Simulation summary

crystal, space group, system, method, Δz above the unrelaxed step-edge atoms [Å], lateral position relative to the bulk-terminated step edge (lower-terrace side positive) [Å], nearest W–Rh separation [Å]
elemental rhodium (Rh), Fm-3m, "tungsten impurity atom on the (111) facet, W adatom attached to the close-packed B-type step (triangular microfacet) of unreconstructed vicinal (332), terrace width 12.3 Å, one W per 8.0 Å of step", PBEsol, -0.24, 2.13, 2.43